Calculated properties

| formula | system | method | remark | result |
|---|---|---|---|---|
| bare MgO(100) | surface Mg atom (bonded to 5 O, and to F of the adsorbate; level with the adsorbate-free surface's top heavy atom) beside reacted F2 (split into 2 × F (on Mg)), coverage 0.71 per nm² | PBEsol ΔSCF on r2SCAN+rVV10 geometries | its lab check passed, but had no case like this; its calibration, in a metal, may not carry over; other products may be lower | Mg 2p3/2 XPS binding energy referred to the vacuum level of the surface before adsorption and calibrated to a single measured peak 54.06 eV |
| hafnon (hafnium silicate) | substitutional carbon impurity at the oxygen site (C(O)) | r²SCAN | - | r_min(C–O), charge state q = +6 1.23 Å; off-center displacement of C (charge state +6) 1.97 Å; r_min(C–O), charge state q = +4 1.14 Å; off-center displacement of C (charge state +4) 1.00 Å; r_min(C–Si), charge state q = -2 1.69 Å; off-center displacement of C (charge state -2) 0.03 Å |
| MoO2I2(g) + 3 HCOOH(g) → Mo(s) + 3 CO2(g) + 2 H2O(g) + 2 HI(g) | - | ωB97M(2) with measured sublimation enthalpies | the same calculation in ωB97M-V missed its lab check | ΔH(298 K) of reaction -0.45 eV |
| alpha-quartz silica | substitutional germanium impurity at the silicon site adjacent to interstitial fluorine (Ge(Si)–F(i)), charge 0, spin 1/2, about C1 symmetry, nucleus: Si with 4 O at 1.60 to 1.63 Å, 2.93 Å from the atom with the most spin | HSE06 | HSE06, which gave the structure, may spread the hole too far; the isotropic part lacks core polarization | smallest-magnitude principal value of the ²⁹Si hyperfine tensor -0.34 MHz; ²⁹Si hyperfine parameter A2 (principal values ordered by magnitude) 1.37 MHz; largest-magnitude principal value of the ²⁹Si hyperfine tensor 1.58 MHz |
| oxygen vacancy near the interface of silicon (110) with SiO2 | site in the amorphous SiO2 film, 3.5 Å off interface 1, CN = 2 (Si) | HSE06 | one site in one model; this method missed its lab check | isotropic 29Si hyperfine parameter at the most spin-polarized atom in charge state +1 -1163.4 MHz |
| gaseous AlMe(NH3) | name: ammine(methyl)aluminium | binary-encounter-Bethe (BEB) theory on Hartree-Fock orbitals with an ωB97M-V threshold | not checked against measurements | Maxwellian-averaged ionization rate coefficient at an electron temperature of 2 eV 2.1e-15 m³/s; Maxwellian-averaged ionization rate coefficient at an electron temperature of 3 eV 8.8e-15 m³/s; Maxwellian-averaged ionization rate coefficient at an electron temperature of 5 eV 3.2e-14 m³/s; Maxwellian-averaged ionization rate coefficient at an electron temperature of 10 eV 1.1e-13 m³/s |
| H-elimination step cyclo[CH2CH2CH2CH2CHCH]* → cyclo[CH2CH2CH2CHCHCH]* + H* on an W(110) slab | - | rev-vdW-DF2 | this method missed its lab check | forward barrier Ea,fwd, referenced to the adsorbed reactant 0.22 eV; transition-state energy relative to the gas-phase reactant -1.63 eV |
| Al-doped rutile TiO2 with 2 Al replacing Ti and 1 O vacancy per 16 formula units | pseudomorphic (110) film on IrO2, lowest-energy arrangement identified, monoclinic Cm | HSE06 on r2SCAN+rVV10 geometries | not checked against measurements; the rutile cell can't hold a distortion that may lower it; for one orientation of the dopants | calculated electronic band gap 3.71 eV |